DFT results

| compound | system | functional | closest O(ads)–Ru(surf) contact [angstrom] | intra-adsorbate C–H bond length [angstrom] | d_C–C of the adsorbed species [angstrom] | intra-adsorbate C–O bond length [angstrom] |
|---|---|---|---|---|---|---|
| CH₃CH₂O on Cl/Ru(0001) at an Cl precoverage of 5.9 atoms/nm² | 1.02 nm² cell | rev-vdW-DF2 | 2.09 | 1.10 | 1.51 | 1.45 |